Ag_Ni in intermetallic Ni₂Cu₄Al₉ (P-3m1) (on 1 of 6 sublattice sites) was studied in PET-OMat-S (machine-learned potential), where its substitution energy equals 2.0 eV.

Ga_Pt× (site 3 of 4) in intermetallic Hf₂Pt₉Ga (P4/mmm) (24 atoms per supercell) was studied in HSE06 hybrid DFT, where its density of states within about 0.4 eV of the Fermi level equals 0.238 states/eV per atom.

Ba2HgO2Br2 (C2/m) was studied in DFT (PBEsol) (remark: without LO-TO splitting), where its top optical phonon equals 580 cm-1.

V_Sb× in La₅Ir₂Sb (lanthanum iridium antimonide) (Fmmm) (32 atoms per supercell) was studied in HISS, where its density of states within about 0.4 eV of the Fermi level equals 0.713 states/eV per atom.